Calculated properties

SnSi3S4Te4 (space group P1) / r2SCAN+D3(BJ) / onset of strong absorption (10 per μm): 2.510 eV / reflectance at 589 nm: 25.22 % / refractive index at 589 nm: 2.966 / extinction coefficient at 589 nm: 0.369 / refractive index at 193 nm: 2.099 / extinction coefficient at 193 nm: 1.826
Al₂AsN (space group Cm) / SG4 / onset of strong absorption (10 per μm): 2.438 eV / reflectance at 589 nm: 33.60 % / refractive index at 589 nm: 3.742 / extinction coefficient at 589 nm: 0.234 / refractive index at 193 nm: 1.869 / extinction coefficient at 193 nm: 2.211
Zn₂SnSeS₃ (space group Cm) / HSEsol / onset of strong absorption (10 per μm): 3.194 eV / reflectance at 589 nm: 21.20 % / refractive index at 589 nm: 2.704 / extinction coefficient at 589 nm: 0.081 / refractive index at 193 nm: 2.646 / extinction coefficient at 193 nm: 1.951
Cu₂ZnSiS₂Te₂ (space group Fmm2) / r²SCAN / onset of strong absorption (10 per μm): 2.195 eV / reflectance at 589 nm: 30.32 % / refractive index at 589 nm: 3.411 / extinction coefficient at 589 nm: 0.352 / refractive index at 193 nm: 2.089 / extinction coefficient at 193 nm: 1.863
BaCoSe₂O₈ (space group C2/m) / B3PW91 / onset of strong absorption (10 per μm): 6.745 eV / reflectance at 589 nm: 6.714 % / refractive index at 589 nm: 1.699 / extinction coefficient at 589 nm: 0.000 / refractive index at 193 nm: 1.978 / extinction coefficient at 193 nm: 0.065
Sr3Al3Ge2NbO14 (space group P321) / HSE06 / onset of strong absorption (10 per μm): 5.603 eV / reflectance at 589 nm: 7.960 % / refractive index at 589 nm: 1.786 / extinction coefficient at 589 nm: 0.000 / refractive index at 193 nm: 2.040 / extinction coefficient at 193 nm: 0.442
PbNb2V2O11 (space group R-3m) / HSE06 / onset of strong absorption (10 per μm): 4.391 eV / reflectance at 589 nm: 13.23 % / refractive index at 589 nm: 2.143 / extinction coefficient at 589 nm: 0.000 / refractive index at 193 nm: 2.101 / extinction coefficient at 193 nm: 1.316
KAu2PSe4 (space group I222) / r²SCAN / onset of strong absorption (10 per μm): 2.547 eV / reflectance at 589 nm: 24.92 % / refractive index at 589 nm: 2.984 / extinction coefficient at 589 nm: 0.159 / refractive index at 193 nm: 2.059 / extinction coefficient at 193 nm: 1.327
beta-magnesium molybdate (space group C2/m), Cu_Mo (site 1 of 2), 1 in 4 / r²SCAN / onset of strong absorption (10 per μm): 1.729 eV / reflectance at 589 nm: 13.77 % / refractive index at 589 nm: 2.070 / extinction coefficient at 589 nm: 0.421 / refractive index at 193 nm: 1.758 / extinction coefficient at 193 nm: 0.665
AgLiCdSiSe₄ (space group I-4) / HSE06 / onset of strong absorption (10 per μm): 3.401 eV / reflectance at 589 nm: 18.46 % / refractive index at 589 nm: 2.506 / extinction coefficient at 589 nm: 0.001 / refractive index at 193 nm: 2.211 / extinction coefficient at 193 nm: 1.277
InGaO₃ (space group P6₁) / r²SCAN / onset of strong absorption (10 per μm): 3.671 eV / reflectance at 589 nm: 9.248 % / refractive index at 589 nm: 1.874 / extinction coefficient at 589 nm: 0.000 / refractive index at 193 nm: 1.758 / extinction coefficient at 193 nm: 0.447
Li₈ZnCdN₄ (space group P2/m) / DD-r2SCANH / onset of strong absorption (10 per μm): 3.395 eV / reflectance at 589 nm: 18.56 % / refractive index at 589 nm: 2.514 / extinction coefficient at 589 nm: 0.000 / refractive index at 193 nm: 2.180 / extinction coefficient at 193 nm: 1.560
Be4Si4SbNAs6 (space group P1) / evGW@r2SCAN / onset of strong absorption (10 per μm): 2.992 eV / reflectance at 589 nm: 30.47 % / refractive index at 589 nm: 3.460 / extinction coefficient at 589 nm: 0.120 / refractive index at 193 nm: 2.072 / extinction coefficient at 193 nm: 2.878
In₆TeO₁₂ (space group R-3), S_O (2-fold site), 8.33% S / mBJ / onset of strong absorption (10 per μm): 4.095 eV / reflectance at 589 nm: 10.61 % / refractive index at 589 nm: 1.966 / extinction coefficient at 589 nm: 0.000 / refractive index at 193 nm: 2.132 / extinction coefficient at 193 nm: 0.528
CoRhAs₂S₂ (space group P2₁) / r²SCAN / onset of strong absorption (10 per μm): 1.616 eV / reflectance at 589 nm: 51.04 % / refractive index at 589 nm: 5.231 / extinction coefficient at 589 nm: 1.978 / refractive index at 193 nm: 1.308 / extinction coefficient at 193 nm: 2.196
Ir₃RhP₈ (space group P1) / GW (G0W0@r2SCAN) / onset of strong absorption (10 per μm): 2.190 eV / reflectance at 589 nm: 41.71 % / refractive index at 589 nm: 4.625 / extinction coefficient at 589 nm: 0.307 / refractive index at 193 nm: 2.240 / extinction coefficient at 193 nm: 2.655
Au₂CuAgS₈ (space group P2) / r²SCAN / onset of strong absorption (10 per μm): 0.891 eV / reflectance at 589 nm: 36.33 % / extinction coefficient at 589 nm: 1.893 / refractive index at 193 nm: 2.093 / extinction coefficient at 193 nm: 1.467
wurtzite beryllia / r²SCAN / onset of strong absorption (10 per μm): 8.746 eV / reflectance at 589 nm: 6.535 % / refractive index at 589 nm: 1.687 / extinction coefficient at 589 nm: 0.000 / refractive index at 193 nm: 1.813 / extinction coefficient at 193 nm: 0.000 [experimental value: refractive index 1.719 (hexagonal, 293 K)]
Ca₉TeSe₂C₉ (space group P-62m) / MGGAC / onset of strong absorption (10 per μm): 2.489 eV / reflectance at 589 nm: 20.25 % / refractive index at 589 nm: 2.636 / extinction coefficient at 589 nm: 0.002 / refractive index at 193 nm: 2.273 / extinction coefficient at 193 nm: 1.217
AgGaP₂Se₄S₂ (space group C2) / r2SCAN+D3(BJ) / onset of strong absorption (10 per μm): 2.526 eV / reflectance at 589 nm: 27.42 % / refractive index at 589 nm: 3.186 / extinction coefficient at 589 nm: 0.190 / refractive index at 193 nm: 2.486 / extinction coefficient at 193 nm: 1.786
Sr₄SnO₆ (space group R-3c) / PBEsol / onset of strong absorption (10 per μm): 4.323 eV / reflectance at 589 nm: 12.78 % / refractive index at 589 nm: 2.113 / extinction coefficient at 589 nm: 0.000 / refractive index at 193 nm: 2.365 / extinction coefficient at 193 nm: 0.537
InAlO3 (space group Cmc21) / DD-r2SCANH / onset of strong absorption (10 per μm): 6.621 eV / reflectance at 589 nm: 6.754 % / refractive index at 589 nm: 1.702 / extinction coefficient at 589 nm: 0.000 / refractive index at 193 nm: 1.987 / extinction coefficient at 193 nm: 0.113
Zn₃TeSe₂ (space group I2₁2₁2₁) / PBEsol / onset of strong absorption (10 per μm): 2.379 eV / reflectance at 589 nm: 36.36 % / refractive index at 589 nm: 4.016 / extinction coefficient at 589 nm: 0.282 / refractive index at 193 nm: 1.419 / extinction coefficient at 193 nm: 2.366
CaH₄O₂Cl₂ (space group C2/m) / PBEsol / onset of strong absorption (10 per μm): 6.175 eV / reflectance at 589 nm: 5.596 % / refractive index at 589 nm: 1.620 / extinction coefficient at 589 nm: 0.000 / refractive index at 193 nm: 2.099 / extinction coefficient at 193 nm: 0.240
delafossite silver aluminum oxide (space group R-3m) / HSE06 / onset of strong absorption (10 per μm): 4.260 eV / reflectance at 589 nm: 14.68 % / refractive index at 589 nm: 2.242 / extinction coefficient at 589 nm: 0.000 / refractive index at 193 nm: 1.737 / extinction coefficient at 193 nm: 1.732
YLuS₃ (space group Cmcm) / HSE06 / onset of strong absorption (10 per μm): 3.275 eV / reflectance at 589 nm: 21.44 % / refractive index at 589 nm: 2.724 / extinction coefficient at 589 nm: 0.002 / refractive index at 193 nm: 2.380 / extinction coefficient at 193 nm: 1.987
Sc₃Ga₅N₈ (space group I-4m2) / HLE17 / onset of strong absorption (10 per μm): 4.017 eV / reflectance at 589 nm: 18.78 % / refractive index at 589 nm: 2.530 / extinction coefficient at 589 nm: 0.000 / refractive index at 193 nm: 2.125 / extinction coefficient at 193 nm: 2.014
Cu₂TiF₆ (space group P-31m) / PBE0 / onset of strong absorption (10 per μm): 3.352 eV / reflectance at 589 nm: 14.52 % / refractive index at 589 nm: 2.231 / extinction coefficient at 589 nm: 0.000 / refractive index at 193 nm: 0.775 / extinction coefficient at 193 nm: 0.370
monoclinic gallium sesquisulfide (space group Cc) / PBEsol / onset of strong absorption (10 per μm): 3.162 eV / reflectance at 589 nm: 24.02 % / refractive index at 589 nm: 2.921 / extinction coefficient at 589 nm: 0.057 / refractive index at 193 nm: 2.377 / extinction coefficient at 193 nm: 2.052
CoCuCr₂O₈ (space group C2/m) / PBEsol / onset of strong absorption (10 per μm): 0.633 eV / refractive index at 589 nm: 2.735 / extinction coefficient at 589 nm: 1.482 / refractive index at 193 nm: 1.623
Si4AsN3O2 (space group P1) / PBEsol / onset of strong absorption (10 per μm): 3.948 eV / reflectance at 589 nm: 15.94 % / refractive index at 589 nm: 2.329 / extinction coefficient at 589 nm: 0.000 / refractive index at 193 nm: 2.295 / extinction coefficient at 193 nm: 1.321
HfTi₂GeO₈ (space group Cmmm) / HSE06 / onset of strong absorption (10 per μm): 4.634 eV / reflectance at 589 nm: 15.00 % / refractive index at 589 nm: 2.264 / extinction coefficient at 589 nm: 0.000 / refractive index at 193 nm: 1.967 / extinction coefficient at 193 nm: 0.873